First-principles data

a parallel bilayer of H-MoTe2 midway between AbA BcB and AbA CaC stacking (anions in capital letters, lowest plane first, gate-doped equally from both sides, carrier distribution at 300 K, atoms not allowed to move) was studied in r²SCAN+rVV10 (remark: not checked against measurements), where its electronic free energy with respect to AbA BcB stacking under electron doping of 3×10¹³ cm⁻² equals 18.20 meV per unit cell.